formula	symmetry	case	method	remark	ideal tensile strength σ<sub>ideal</sub> at the first Cauchy stress maximum [GPa]	critical engineering strain ε<sub>c</sub> at peak tensile stress [%]	relative change in ideal tensile strength (ITS) compared with the undoped material [%]
Mo	Im-3m	ordered alloy with Cu on 1 of 16 Mo sites, neutral Mo15Cu cell of symmetry Pm-3m, in tension along [100], other stresses relaxed	RPBE	not checked against measurements; earlier instabilities weren't tested	21.6	12.5	-21.0